Simulation summary

Q: What does rev-vdW-DF2 give for adsorbed PF3 on the Al/Co-terminated (110) surface of CoAl (surface cell area 0.91 nm²)?
A: The WF at 1.1 per nm² is 5.25 eV, the average QTAIM (Bader) charge per adsorbate at 1.1 nm⁻² is -0.20 e, the WF at 2.2 per nm² is 5.41 eV, the average QTAIM (Bader) charge per adsorbate at 2.2 nm⁻² is -0.18 e, the WF at 3.3 per nm² is 5.49 eV and the average QTAIM (Bader) charge per adsorbate at 3.3 nm⁻² is -0.16 e.

Q: What does rev-vdW-DF2 give for NH2 on Ru(0001) (surface cell area 1.02 nm²)?
A: The WF at 1.0 per nm² is 4.85 eV, the average QTAIM (Bader) charge per adsorbate at 1.0 nm⁻² is -0.33 e, the WF at 3.9 per nm² is 3.73 eV, the average QTAIM (Bader) charge per adsorbate at 3.9 nm⁻² is -0.35 e, the WF at 7.9 per nm² is 2.92 eV and the average QTAIM (Bader) charge per adsorbate at 7.9 nm⁻² is -0.41 e.

Q: What does r2SCAN give for a free-standing 0.6 nm diameter [111] nanowire of Mo (molybdenum) (space group Im-3m, cubic) (5-atom repeat unit) (remark: this method missed its lab check on elements' work functions)?
A: The electron work function is 4.12 eV.

Q: What does RPBE//r2SCAN+rVV10 give for initially bare Pt(111), after adsorbing 7.5 Br per nm² (0.80 nm² cell) (remark: a rebuilt layer, which a real surface needn't reach; r2SCAN+rVV10 missed its lab check on level shifts; r2SCAN+rVV10's magnetism here may be an artefact)?
A: The E_vac − E_F is 5.23 eV and the Δφ vs. the unmodified surface is -0.27 eV.

Q: What does r2SCAN+rVV10 give for a single Sc atom on free-standing graphene with a three-atom vacancy (landing site, 69 atoms in the sheet supercell)?
A: The electron work function at the surface on the atom's side is 4.22 eV.

Task: estimate the rev-vdW-DF2 result for adsorbed NH on the Co/Si-terminated (100) surface of CoSi (surface cell area 1.17 nm²).
Answer: WF at 6.8 per nm² 3.07 eV, average QTAIM (Bader) charge per adsorbate at 6.8 nm⁻² -1.29 e, WF at 10.2 per nm² 2.42 eV and average QTAIM (Bader) charge per adsorbate at 10.2 nm⁻² -1.27 e

Q: What does PBEsol on rescaled r2SCAN geometries give for a free-standing 3.1 nm thick (111) film of Cu (copper) (space group Fm-3m, cubic) (15 atomic layers thick, top surface covered by an ordered nitrogen overlayer at 9 atoms nm⁻²) (remark: this method missed its lab check on elements' work functions)?
A: The average work function of the top and bottom surfaces is 5.74 eV.

Task: estimate the r2SCAN+rVV10 result for a full inhibitor layer of trimethylamine (bound by NMe3 → C3H8N* + ½ H2) on W (110), bare (in-plane cell area 1.48 nm², areal density of 3.4 molecules/nm²) (remark: its electronic state is in doubt).
Answer: work function φ 2.27 eV

Task: estimate the rev-vdW-DF2//r2SCAN+rVV10 result for bare Al(110) following oxygen adsorption, 17.8 × 10¹⁴ cm⁻² O added (0.90 nm² surface cell) (remark: a rebuilt layer, which a real surface needn't reach; r2SCAN+rVV10 missed its lab check on level shifts).
Answer: E_vac − E_F 4.40 eV and Δφ vs. the unmodified surface 0.14 eV

Q: What does PBEsol on rescaled r2SCAN geometries give for a free-standing 0.43 nm thick (001) film of TiSi2 (titanium disilicide) (space group Fddd, orthorhombic) (a < b < c, 2 atomic layers thick) (remark: this method missed its lab check on elements' work functions)?
A: The electron work function is 4.03 eV.

Q: What does rev-vdW-DF2 give for surface-bound SiH3 on the Si-terminated (112) plane of tetragonal-phase MoSi2 (surface cell area 1.24 nm²) (remark: the surface itself rearranges)?
A: The WF at 8.1 per nm² is 4.95 eV and the average QTAIM (Bader) charge per adsorbate at 8.1 nm⁻² is -0.03 e.

Q: What does r2SCAN+rVV10 give for pseudomorphic Ta on Pd(100) (1 monolayer) (remark: the slab's magnetism may be an artefact)?
A: The work function, φ is 5.08 eV, the d_min(first layer–Pd_sub) is 2.76 Å, the mean Bader charge per first-layer atom is 0.51 e, the abs(m_s) per atom in the topmost layer, Hirshfeld partitioning is 0.03 μB and the first moment of the top layer's d-projected DOS relative to E_F is 0.71 eV.

Q: What does RPBE on rescaled r2SCAN geometries give for a free-standing 0.31 nm thick (111) film of CoSi2 (space group Fm-3m) (3 atomic layers, both faces Si-terminated and cut 0.77 Å above the next Co layer) (remark: this method missed its lab check on elements' work functions)?
A: The electron work function is 4.77 eV.

Q: What does rev-vdW-DF2 give for one Fe atom on free-standing monolayer 1H-NbS2 with one S vacancy in the upper face (where it lands from above, in a periodic sheet of 47 atoms)?
A: The electron work function at the surface on the atom's side is 5.90 eV.

Task: estimate the RPBE//r2SCAN+rVV10 result for initially bare RuAl(110), after adsorbing 4.0 S per nm² (1.00 nm² cell) (remark: r2SCAN+rVV10 missed its lab check on level shifts; r2SCAN+rVV10's magnetism here may be an artefact).
Answer: E_vac − E_F 4.97 eV and Δφ vs. the unmodified surface 0.39 eV

Q: What does rev-vdW-DF2 give for a layer of adsorbed C5H5 on a Rh(211) slab (surface cell area 1.78 nm²)?
A: The WF at 3.9 per nm² is 3.94 eV, the average QTAIM (Bader) charge per adsorbate at 3.9 nm⁻² is -0.23 e, the WF at 4.5 per nm² is 4.15 eV and the average QTAIM (Bader) charge per adsorbate at 4.5 nm⁻² is -0.24 e.

Task: estimate the RPBE on rescaled r2SCAN geometries result for a free-standing 0.77 nm thick (111) film of RhAl (rhodium aluminide) (space group Pm-3m, cubic) (9 atomic planes, top and bottom surfaces terminated by aluminum) (remark: this method missed its lab check on elements' work functions).
Answer: electron work function 4.42 eV

Task: estimate the r2SCAN+rVV10 result for pseudomorphic Cu on Ru(0001) (2 monolayers).
Answer: work function, φ 4.50 eV, d_min(first layer–Ru_sub) 2.63 Å, mean Bader charge per first-layer atom 0.06 e, abs(m_s) per atom in the topmost layer, Hirshfeld partitioning 0.00 μB and first moment of the top layer's d-projected DOS relative to E_F -2.41 eV

Task: estimate the RPBE on rescaled r2SCAN geometries result for a free-standing 0.65 nm diameter [111] nanowire of NiAl (nickel monoaluminide) (space group Pm-3m, cubic) (Al7Ni7 per period, 14 atoms in total) (remark: this method missed its lab check on elements' work functions).
Answer: electron work function 4.27 eV

Task: estimate the rev-vdW-DF2 result for an adlayer of atomic N on Si-terminated TiSi(210) (axes b < c < a) (0.97 nm² cell) (remark: the surface itself rearranges).
Answer: WF at 10.3 per nm² 5.08 eV and average QTAIM (Bader) charge per adsorbate at 10.3 nm⁻² -1.82 e

Q: What does rev-vdW-DF2//r2SCAN+rVV10 give for Ir(111), with a quarter layer of O in fcc hollows (2×2), after adsorbing 11.8 Cl per nm² (1.02 nm² cell) (remark: a rebuilt layer, which a real surface needn't reach; r2SCAN+rVV10 missed its lab check on level shifts; r2SCAN+rVV10's magnetism here may be an artefact)?
A: The E_vac − E_F is 6.87 eV and the Δφ vs. the unmodified surface is 1.02 eV.

Q: What does RPBE on rescaled r2SCAN geometries give for a free-standing 1.42 nm thick (111) film of Al3Sc (scandium trialuminide) (space group Pm-3m, cubic) (6-atomic-layer-thick film) (remark: this method missed its lab check on elements' work functions)?
A: The electron work function is 4.21 eV.

Task: estimate the rev-vdW-DF2 result for an adlayer of atomic N on Al/Ir-terminated IrAl(110) (1.02 nm² cell) (remark: the surface itself rearranges).
Answer: WF at 5.9 per nm² 4.70 eV, average QTAIM (Bader) charge per adsorbate at 5.9 nm⁻² -1.69 e, WF at 11.7 per nm² 4.45 eV and average QTAIM (Bader) charge per adsorbate at 11.7 nm⁻² -1.66 e

Q: What does r2SCAN+rVV10 give for pseudomorphic Pd on TiN(111), θ_O = 1 ML on the sites of the next N plane (3-layer film) (remark: an idealized termination)?
A: The work function, φ is 4.89 eV, the d_min(first layer–O_sub) is 2.18 Å, the mean Bader charge per first-layer atom is 0.12 e, the abs(m_s) per atom in the topmost layer, Hirshfeld partitioning is 0.45 μB and the first moment of the top layer's d-projected DOS relative to E_F is -1.67 eV.